Calculated properties

crystal	space group	case	method	remark	result
Sc4S3	R-3m	-	r2SCAN	-	net magnetization 0.0 Bohr magnetons per atom
Co₈Sn intermetallic	No. 139	-	Meep, on r2SCAN	-	WGP extinction ratio at 248 nm 18.1 dB; transmittance of the wire-grid polariser at a wavelength of 248 nm 42 %
ZnBe₄Se₅ (zinc beryllium selenide)	No. 82	-	r2SCAN	-	theoretical direct band gap 3.68 eV
Ca6RuBi2	P21/c	(101) surface	r2SCAN	-	surface energy per unit area 0.5 J m⁻²
PdV₂Se₆ (palladium vanadium selenide)	No. 12	-	anisotropic Eliashberg theory in r2SCAN	-	anisotropic Eliashberg Tc with the r2SCAN functional (incl. SOC correction, if any) 2.6 K
rhombohedral BN (0001)	-	-	r2SCAN+rVV10	-	surface energy per unit area 0.2 J m⁻²
YGdH₂O₂	No. 129	-	r2SCAN	without scattering by spins	BTE-calculated LTC along the a axis at 300 K using r2SCAN 14.78 W/m-K; phonon thermal conductivity along b at 300 K from r²SCAN Boltzmann transport calculations 14.78 W/m-K; lattice thermal conductivity along [001] at 300 K obtained by solving the BTE with r2SCAN force constants 12.26 W/m-K; isotope-pure κph at T = 300 K, averaged over directions (BTE, r2SCAN) 14.11 W/m-K; κL along the highest-κ direction at 300 K (r2SCAN, BTE) 14.78 W/m-K
NiRuAl2	Fm-3m	-	r2SCAN	-	crystallographic density Dx 7.11 g/cm³; formation energy with respect to competing phases 45 meV/atom; atomization energy per atom 5.27 eV per atom; electronic DOS g(EF) 0.40 per eV per atom
BaMn₃O₄ (barium manganese oxide)	No. 47	-	r2SCAN+U	-	E_f -2.2 eV per atom
Al₂HgGeAs₄	No. 121	-	HSE06	-	theoretical bandgap energy 1.2 eV
Li₃InP₂ (lithium indium phosphide)	No. 122	(213) face	r2SCAN	-	surface energy per unit area 0.7 J m⁻²
ordered Ta₀.₇₅Nb₀.₂₅N (404̄1)	No. 187	-	r2SCAN	-	surface energy per unit area 3.2 J m⁻²